{"formula": "Hf diffusion along the Σ5 (210)[001] symmetric tilt grain boundary in fcc Ir", "xc": "RPBE", "remark": "the same calculation in r2SCAN missed its lab check", "ΔE_seg (reference: most stable solute site in bulk Ir, negative = segregation favored) [eV]": -0.81}